First-principles data

LaNiGa2 [Cmmm], +0.75% biaxial strain in the (001) plane
functional: DFT (PBE)
electronic DOS in a window of about ±0.2 eV centered on the Fermi energy: 0.678 states/eV per atom

C$_4$NbW$_3$ [P4/mmm, tetragonal]
functional: DFT (PBE)
electronic DOS in a window of about ±0.2 eV centered on the Fermi energy: 0.489 states/eV per atom